DFT-r2SCAN predicts that Hf on In's site next to interstitial O in InGaZnO4 in P2/m (Ga and Zn ordered in rows, charge +1, C1 but nearly Cs symmetry, local vibrational mode: the only one, mainly a stretch of O-O) (remark: its lab check passed, but had no case like this) has a change in harmonic vibrational frequency upon ¹⁸O labeling of the ¹⁶O atom of the defect of -25.8 cm-1 and a harmonic ¹⁶O → ¹⁸O isotope shift for an O atom 1.45 Å from the defect O atom of -29.1 cm-1. DFT-PBEsol gives wurtzite-type AlN containing Hf at 6.25% of cation sites and charge-balancing cation vacancies at 2.08% of cation sites ((0001) film at +3% biaxial strain, one quasi-random Al44Hf3N48 cell, single domain) (remark: the same calculation in r2SCAN+rVV10 missed its lab check) a piezoelectric charge constant d33,f of a clamped film, perpendicular to the film plane of 13.67 pm/V. transition-state theory on optB88-vdW//r²SCAN+rVV10 predicts that the reaction O-H* + HfCp(OMe)3 → O-Hf(OMe)3* + CpH (HfCp(OMe)3 = (cyclopentadienyl)trimethoxohafnium) on OH-terminated wz-CoO(0001), 5.7 bridge-bonded OH per nm², a model for cobalt's native oxide (1.40 nm² cell, gas at 10 Pa) (remark: r2SCAN+rVV10 missed its lab check on sticking probabilities; includes a rearrangement of the surface; other bonds change too; this method nearly closes the oxide's gap; with estimated vibrations) has a base-10 logarithm of the unimolecular rate constant from the adsorbed state in s⁻¹ at 250 °C of 9.0. RPBE on rescaled rev-vdW-DF2 geometries predicts that Ge in place of one Si atom 3.1 Å below the Si-terminated C54-TiSi2(111) surface (axes a < b < c) (remark: the same calculation in rev-vdW-DF2 missed its lab check on pure metals; the clean surface is partly reconstructed) has a Ge_Si defect formation energy with chemical potentials from solid Ge and solid Si of 0.35 eV and a seg. energy (ref. like site at depth 4.4 Å, negative favors this site) of 0.00 eV. BEEF-vdW on rescaled rev-vdW-DF2 geometries predicts that substitutional F on one Si site 4.6 Å below the Si-terminated NiSi2(111) surface (F relaxes off the site) (remark: the same calculation in rev-vdW-DF2 missed its lab check on pure metals) has a ΔE for host + HF(g) → host with F replacing one Si + ½ H2(g) + Si(s) of 1.69 eV. HSE06 on r²SCAN+rVV10 geometries predicts that layered hexagonal AlN alloyed with Ca and Hf (8.33% and 8.33% of the cation sublattice, respectively), flat layers imposed (stress-free, one quasi-random Al40Ca4Hf4N48 cell) (remark: not checked against measurements) has a valence-band maximum relative to that of the wurtzite phase, aligned at the anions of 0.66 eV and a LUMO level relative to the wurtzite phase's LUMO, aligned at the anions of 0.19 eV. rev-vdW-DF2 gives the reaction Al(CH3)2* + WOCl4* → Al(CH3)2Cl* + WOCl3* on W(110) (remark: this method missed its lab check; the saddle is only one stage's, and another may be higher; the barrier may be too low, as DFT didn't follow the whole path; DFT didn't follow the whole path; the top lies below the separated reactants or products) an activation energy relative to the separately adsorbed reactants of -0.01 eV. HISS predicts that interstitial Co in monoclinic HfO2 in P21/c (net spin 1 μB at charge +2 and 2 μB at charge +1) (remark: a lower electronic state was found; the host also self-traps holes; such values missed their lab check) has an E_em for hole capture at q = +1 (vertical, if radiative) of 2.22 eV and a vertical absorption energy for exciting a valence band electron to the defect at charge +2 of 5.09 eV. ωB97M-V//ωB97X-D3(BJ) gives the unimolecular decomposition of the free SbH2(SH) cation to H + SbH(SH)⁺ (remark: not checked against measurements) an energy of dissociation at 0 K of 1.49 eV. transition-state theory with Eckart tunneling on r²SCAN-D4//ωB97X-D3(BJ) gives the abstraction reaction IrCl3 + H → IrCl2 + HCl in the gas phase (remark: not checked against measurements; in ωB97M-V at 300 °C it's limited by collisions, so only an upper bound; overstated, as the saddle lies below the reactants; strong spin-orbit coupling is left out) a log10 k_HPL at 100 °C (k in cm³/molecule/s) of -8.7, a log10 k_HPL at 200 °C (k in cm³/molecule/s) of -8.6, a log10 k_HPL at 300 °C (k in cm³/molecule/s) of -8.6 and a log10 k_HPL at 400 °C (k in cm³/molecule/s) of -8.5. optB88-vdW//rev-vdW-DF2 gives the reaction Al(CH3CH(CH2)CH3)2* → Al(CH3CH(CH2)CH3)* + CH3CH(CH2)CH3* on Al-terminated RuAl(100) (remark: the same calculation in rev-vdW-DF2 missed its lab check) a forward activation barrier from the adsorbed reactant of 0.56 eV. RPBE//rev-vdW-DF2 gives Co3C in Pnma (remark: not checked against measurements) a harmonic ΔG of formation at 200 °C of 0.133 eV/atom, a harmonic ΔG of formation at 300 °C of 0.130 eV/atom and a harmonic ΔG of formation at 400 °C of 0.128 eV/atom. r²SCAN+rVV10 predicts that the etch step *AlCl2 + HCl(g) → *AlCl2-Cl + H (on 1 N) (HCl splitting its H-Cl bond; once the site has reacted with 2 HCl) on adsorbate-free AlN(10-10) (0.93 nm² cell) (remark: the reference surface relaxed to a lower form; the saddle covers only a later part of the step; the site starts with other ligands than the equation's) has a transition-state shift in the cell's outward dipole moment, referenced to the surface before the step of 0.02 e Å. B3LYP-D4/C-PCM gives the first transition state in the aqueous cleavage of the Si-Si bond of SiH2(OH)-Si(SiH3)(GeH3)2 (a cluster model of SiGe) by OH⁻ (3 further explicit waters, etchant at 1 mol/L, direct path with no adduct; at this point: Si-O forms, Si-Si breaks and H transfer) a length of the Si–Si bond to the leaving group of 2.423 Å, a magnitude of the imaginary vibrational frequency of 259 cm-1, an internuclear distance of the nascent Si–O bond of 2.210 Å and an angle θ between the incipient bond and the bond to the leaving group (LG) of 174 deg. optB88-vdW//rev-vdW-DF2 predicts that the reaction Ru(dmpd)2* + O* → Ru(dmpd)* + CH3C(CH2)CHC(CH3)CH2O* on Ru(0001) (dmpd: 2,4-dimethylpentadienyl) (remark: the same calculation in rev-vdW-DF2 missed its lab check; only an estimate, as no saddle converged) has an activation energy relative to the separately adsorbed reactants of 1.09 eV. DFT (LDA) gives zirconium-doped o-HfO2 (Pbcn), dopant content 50% of cation sites (stress-free, one quasi-random Hf16Zr16O64 cell) a calculated electronic band gap (counting any defect levels) of 4.68 eV.